Computed values

- ZnS (space group No. 216), 1/2[1-10](111) slip, shuffle-type slip, interplanar direction extended by 3%, energy counted with the work against the fixed normal stress: DFT (r2SCAN) (remark: not checked against measurements) unstable stacking fault energy γ_usf with in-plane relaxation also allowed 877 mJ/m², position of the unstable stacking fault as a fraction of the slip vector (normal and lateral relaxation) 0.5